Calculated properties

DFT (r2SCAN) run on Zr3Sb2O10 (Pc) finished: crystal density = 6.09 g/cm^3, energy relative to competing phases = 67 meV atom⁻¹, E_coh = 6.15 eV/atom